Computed values

[DFT-r2SCAN] CaYIr (F-43m, no. 216), (110) surface plane, 16.6 Å film (remark: doubtful: the gap is so narrow that the bands may be crossed or inverted): theoretical electronic band gap = 0.0 eV
[MGGAC] HfZrGa2 (I-4m2, no. 119): theoretical electronic band gap = 0.0 eV
[r²SCAN+rVV10] V2Pt9Ag (P4/mmm, no. 123), Au-on-Pt substitution (Au_Pt) (site 1 of 4), 1 in 18 (remark: doubtful): total spin moment per cell = 3.981 μ_B
[HISS] CoPdSb2 (P-3m1, no. 164), (10-10) surface plane, 13.7 Å film: WF = 4.8 eV